crystal, symmetry, system, functional, remark, result
CaSbO3, C2/m, -, DFT-r2SCAN, -, Voigt–Reuss–Hill shear modulus 49.43 GPa; VRH-averaged elastic modulus E 133.2 GPa; isotropic Poisson ratio (VRH) 0.347; vL (polycrystal) 6.410 km s⁻¹; transverse elastic wave velocity in the polycrystal 3.099 km s⁻¹
ordered YSc0.5Al0.5N2, Cmmm, -, PBE0, -, calculated lowest direct bandgap 2.116 eV
ordered TaGa0.75Al0.25, Pmm2, -, DFT-HSE06, -, volume per atom 16 Å³/atom
C1 Ga2 Ge1 Hf4, P-3m1, -, SevenNet-l3i5 (machine-learned potential), -, lowest ω_opt(Γ) (< 0 if imaginary) 46.46 cm⁻¹
C6H8I4Hg2N2, P-1, at 4 GPa, HSE12, -, calculated lowest direct bandgap 2.884 eV
Y4AuZn intermetallic, P4/mmm, -, DFT-HSE06, doubtful: it includes the strain energy of another functional's geometry, E_form -0.4 eV atom⁻¹
NbGe2, I4/mmm, +1.5% biaxial strain in the (001) plane, DFT (LDA), -, electronic density of states near the Fermi level (within about 0.2 eV) 0.342 states/eV per atom; Fermi-surface average of vF 6.545 10⁵ m/s
iron nickel titanium oxide (FeNiTi2O6), R3, -, DFT-PBEsol, -, volume per atom 10 Å³/atom